According to RPBE ΔSCF on r2SCAN+rVV10 geometries, a Cl atom (bonded to 3 Mo of the surface) of reacted WOCl4 (split into Cl3OW (on Mo) and Cl (on Mo)) on adsorbate-free Mo (110) facet (surface coverage 0.89 nm⁻²) (remark: not checked against measurements; other products may be lower) has a Cl 2p3/2 binding energy shift relative to Cl bonded to W in gas-phase WOCl4 (work function of the adsorbate-free surface added) of -2.06 eV.
At the RPBE on r2SCAN geometries level, diffusion of interstitial Ta in palladium silicide (Pd2Si) in P-62m (remark: not checked against measurements) shows an activation energy for migration in the [001] direction of 2.15 eV, an upper-bound activation energy for migration in three dimensions of 3.14 eV and a solution energy at the highest saddle point, relative to bulk Ta of 3.43 eV.
According to DD-PBE0, (N2)_i in a-InGaO (In:Ga = 1:2) (mean of void-adjacent sites) (remark: a learned potential made the glass; not checked against measurements; a lower hop is often missed; one hop doesn't show how mobile it is) has a lowest barrier for an elementary N2 migration step at charge 0 of 1.72 eV.
At the r2SCAN level, Y diffusing by the vacancy mechanism in nickel disilicide (NiSi2) in Fm-3m (on the Ni sublattice, in a pair with one Ni vacancy) (remark: in the lowest pair an atom of Si has filled the Ni vacancy and left its own site empty) shows an yttrium Bader net charge in the minimum-energy state of 1.51 e, a magnetic moment of Y in the lowest-energy state of 0 μB, a ΔV_rel (ground state) of 17.2 Å^3, a nearest yttrium-silicon separation in the lowest-energy state of 2.63 Å and a nearest yttrium-nickel separation in the lowest-energy state of 2.86 Å.
According to HSE06 ΔSCF, a Si atom (bonded to 3 O at 1.61 to 1.66 Å and 1 Si at 2.41 Å; 1.3 Å from the defect's centre; 3.6 Å into the amorphous SiO2 from the interface at the Si face (0001) of 4H-SiC) at an O vacancy (charge +2; 2.7 Å into the amorphous SiO2 from the interface at the Si face (0001) of 4H-SiC) in a stack of SiO2 on polar 4H-SiC surfaces (remark: atoms' shifts narrowly missed their lab check; one small model of the interface; the frozen core made Si's shifts 12% too large in test molecules; not converged with the cell's size) has a ΔE_B(Si 2p) relative to the same atom in the defect-free system of -0.18 eV.
According to HSE06 on r2SCAN geometries, an O atom (neighbours Zn at 1.90 Å (which has 4 O), Zn at 1.93 Å (4 O), Zn at 2.06 Å (4 O), Ga at 2.06 Å (5 O); 3.17 Å from the defect) at interstitial H (charge -1; as H on metal; nearest metals Zn at 1.7 Å, Zn at 1.9 Å, Zn at 2.0 Å, Zn at 3.1 Å and Zn at 3.4 Å) in In-Ga-Zn oxide (amorphous, 1:3:6 metal atomic ratio) (remark: such values missed their lab check; a learned potential made the glass; usually not the lowest form at this charge; includes a lasting rearrangement of the glass) has an electric quadrupole coupling constant C_Q of the O-17 nucleus of 3.23 MHz and an electric-field-gradient (EFG) asymmetry η of 0.67.
At the DD-RSH-CAM level, Ir_Sn in zinc orthostannate (Zn2SnO4) in P4_122 shows a nearest-neighbour Ir–O distance, charge state +2 of 1.84 Å, a displacement of Ir from the lattice site in charge state +2 of 0.01 Å, a nearest-neighbour Ir–O distance, charge state +1 of 1.86 Å, a displacement of Ir from the lattice site in charge state +1 of 0.03 Å, a nearest-neighbour Ir–O distance, charge state 0 of 1.97 Å and a displacement of Ir from the lattice site in charge state 0 of 0.05 Å.
According to B3LYP-D4/C-PCM, the wet-etch step in which aqueous NH2O⁻ breaks the Si-Ge bond of the SiGe cluster model SiH(OH)2-GeH3 (3 added explicit waters, c(etchant) = 1 mol/L, along the associative path) (remark: this method missed its lab check; ωB97M-V's barriers for Ge and SiGe are far above those from measured etch rates) has an increase in Gibbs energy at 25 °C across the pair of points setting the barrier in ωB97M-V of 56.7 kJ mol⁻¹.
According to r2SCAN, Sc_Zn in zinc-blende ZnS (charge state +1) (remark: such values missed their lab check, which had only other elements) has an initial-state contribution to the S 2p XPS binding-energy shift from the pristine crystal, averaged over 4 atoms 2.4 Å from the defect centre of 0.46 eV and an initial-state contribution to the Zn 2p XPS binding-energy shift from the pristine crystal, averaged over 11 atoms 3.9 Å from the defect centre of 0.45 eV.
At the PBEsol level, polar o-Hf0.25Zr0.75O2 with 6.25% of the cations replaced by La and 1.56% of the O sites left vacant as compensation (0 GPa, one Zr23Hf7La2O63 quasirandom supercell, spatially uniform +P to −P switching, cross-plane oxygen motion through Pbcm) (remark: not checked against measurements) shows a ΔE_sw (switching barrier) of 130.8 meV per formula unit, an energy of the switched state relative to the initial state, with the dopant sites unchanged of 4.8 meV per formula unit and a spontaneous polarization P_s (half the switched charge along c) of 65.4 μC/cm².
According to PBEsol + defect scattering theory, the N_i–V_Ni pair in Ni5Al3 in Cmmm (vacant Ni 2a site, cell with a shorter than b) (remark: not checked against measurements) has a Δρ_0,avg/c in the dilute limit of 36.2 μΩ cm per at.%.
According to r2SCAN, β-Ga2O3 (C2/m) with Pb on 8.33% of the Ga sites (3.2×10²¹ cm⁻³) (periodic array of neutral dopants, site beside 6 O, at the undoped r2SCAN lattice, a competing form, moved to the site beside 4 O, site symmetry m) (remark: not checked against measurements) has an energy relative to the preferred form with site symmetry m of 0.47 eV, an average Pb nearest-neighbor distance of 2.087 Å, a smallest first-neighbour distance around lead of 2.065 Å, a longest bond length around Pb of 2.096 Å and a Pb off-center displacement of 0.03 Å.
According to HSE06, La_Zr in monoclinic zirconia (N↑ − N↓ equivalent to 1 μB at q = 0 and 0 μB at q = -1) (remark: the same atoms are lower as another defect; from an extrapolated curve; such barriers missed their lab check, and real ones can be far lower) has a ΔE_b for e⁻ capture (Marcus), initial charge state 0 of 1.87 eV.
According to DD-PBE0 on r2SCAN geometries, an interstitial Sn impurity in a-Si:H with hydrogen concentration of 10 at.% (q = +2, E_F = E_g/2 above the VBM, average of the lowest-energy sites of all cells) (remark: not checked against measurements; a learned potential made the glass; the glass settled further in some cells) has a solution energy relative to a free Sn atom of -2.02 eV.
At the RPBE level, a Si dangling bond bonded to two O atoms and one Si atom near the interface between SiO2 and Si(110) (1.4 Å into the amorphous SiO2 from interface 1, total charge 0, reaction: Si-H + HCl → Si-Cl + H2) (remark: one path at one site in one model; the products have a lower arrangement; not checked against measurements) shows a final-state energy relative to the isolated neutral passivated site and gas-phase HCl of 0.84 eV.
At the r2SCAN+rVV10//rev-vdW-DF2 level, the elementary step Si2H6* → SiH3SiH2* + H* on the Si termination of TaSi2(10-12) at 15.7 nm⁻² F precoverage (1.53 nm² surface supercell) (remark: the same calculation in rev-vdW-DF2 missed its lab check on clean surfaces' barriers; the layer has a lower arrangement that the search missed; the surface itself rearranges; counts from the reactant's rearranged layer; the search may have missed a lower arrangement of the layer; may include a further rebuilding of the surface) shows a transition-state energy referenced to the vapor-phase reactant of 0.30 eV.
According to RPBE, a single Au adatom at a B step (with a triangular microfacet) of Ir(111) (remark: the same calculation in r2SCAN+rVV10 missed its lab check on barriers) has a diffusion barrier for hops on the terrace above the step of 0.136 eV, a barrier to adatom hopping along the ascending step edge, on the lower terrace side of 0.354 eV, a barrier for adatom descent by rolling over the step edge, from the upper-edge site of 0.189 eV and an Ehrlich-Schwoebel (ES) barrier, hopping mechanism, as descent saddle minus terrace saddle of -0.115 eV.
At the RPBE level, Si diffusion along the Σ13 (31-40)[0001] symmetric tilt grain boundary in hcp Ru (remark: the same calculation in r2SCAN missed its lab check) shows an energy penalty for substitutional occupancy by Si relative to its most stable state there of 0.00 eV, a ΔE(Si_Ru–V_Ru) vs. the lowest-energy Si configuration there of 1.06 eV and a ΔE of the Si interstitial or interstitialcy vs. the most stable Si configuration there of 1.20 eV.
At the LAK on r2SCAN geometries level, W-doped rutile GeO2 (P42/mnm) with 2.08% of the Ge sites substituted (7.5×10²⁰ cm⁻³) (neutral dopants repeated periodically, r2SCAN lattice constants of the undoped host, site symmetry mmm (D_2h), SOC neglected) (remark: not checked against measurements; another form is close in energy, and other methods may prefer it) shows a band center of the majority-spin W d impurity band in the conduction band relative to E_VBM of 3.90 eV, an onset of the majority-spin W d-derived states in the conduction band above the VBM of 3.89 eV, a majority-spin W d band top in the conduction band, referenced to the valence band maximum of 3.90 eV, a filling of the majority-spin W d level in the conduction band of 0.0 % and a W site-projected fraction of the majority-channel W d-like CB states of 78 %.
At the r2SCAN level, interstitial hydrogen near the HfO2/Si(001) heterointerface (0.8 Å into the amorphous HfO2 from interface 2, the lower (001) face of Si against HfO2, bonded to 1 O at charge +1, bonded to 2 Hf at charge -1, Fermi level at the VBM of Si, against H2 molecules) (remark: one site in one model; its rebonding leaves an atom further out short of a bond; not checked against measurements) shows a formation energy, charge state 0 of 1.31 eV.
At the HSE06 level, the Al_Y–Hf_Y pair in C-type yttrium oxide (most favourable atomic arrangement for each defect charge) (remark: not checked against measurements) shows a formation energy relative to the unstrained crystal at -1.5% hydrostatic volume strain, charge +1, Fermi energy at the valence band edge of -230 meV, a formation energy relative to the unstrained crystal at +1.5% hydrostatic volume strain, charge +1, Fermi energy at the valence band edge of 213 meV, a formation energy shift for q = +1 at E_F = E_V under -2% in-plane biaxial strain on (001), energetically preferred orientation of -329 meV, a formation energy shift for q = +1 at E_F = E_V under +2% in-plane biaxial strain on (001), energetically preferred orientation of 286 meV, a formation enthalpy change of the defect in charge state +1 with uniaxial loading along [110] to -1% strain, preferred orientation, Fermi energy at the valence-band edge of -120 meV and a formation enthalpy change of the defect in charge state +1 with uniaxial loading along [110] to +1% strain, preferred orientation, Fermi energy at the valence-band edge of -16 meV.
According to r2SCAN, an O vacancy with added H near the interface of SiO2 on Si0.75Ge0.25(001) strained to Si (z = 5.6 Å into amorphous SiO2, with z = 0 at interface 1) (remark: one site in one model; not checked against measurements) has a H binding energy (positive if bound) relative to interstitial H 5.4 Å into amorphous SiO2, Fermi level at the VBM of Si0.75Ge0.25 of 1.41 eV, a binding energy of H referenced to interstitial H (5.4 Å into the amorphous SiO2), Fermi energy at mid-gap of Si0.75Ge0.25, positive = bound of 1.35 eV and a hydrogen binding energy relative to the interstitial 5.4 Å inside amorphous SiO2, with the Fermi level at the Si0.75Ge0.25 conduction band minimum (positive if bound) of 1.06 eV.
At the r2SCAN level, the bound vacancy–oxygen pair in rhenium (Re) in P6_3/mmc (O coordinated by 3 Re) shows a ħω_min of the three O normal modes (frozen host) of 57 meV, an O vibrational energy ħω (middle of three modes, frozen host lattice) of 57 meV and an energy of the highest of the three local vibrational modes of O in a frozen host lattice of 65 meV.
At the rev-vdW-DF2 level, the reaction Ni(EtCp)2* → Ni(EtCp)* + (EtCp)* on Al/Ni-terminated NiAl(110) precovered with 11.0 H per nm² (1.64 nm² surface supercell) (remark: this method missed its lab check on clean surfaces' barriers; the clean surface's value is doubtful) shows a difference in gas-referenced transition-state energy between the covered and clean surfaces (covered − clean) of 0.01 eV.